Simulation summary

- tetragonal TiRuIrSn [I-4m2]: PET-OMAD-S (machine-learned potential) formation energy per atom -0.6 eV/atom
- rhombohedral Zr2CrN [R-3m]: r²SCAN-L net spin moment 0.9 μ_B/atom
- tetragonal Sc4HfTiIn6 [I4/mmm], under biaxial strain of +2.25% in the (001) plane: r²SCAN (remark: without LO-TO splitting) ω_max(Γ) 234 cm⁻¹
- hexagonal HfTa2 [P-6m2]: r²SCAN formation energy per atom 0.3 eV/atom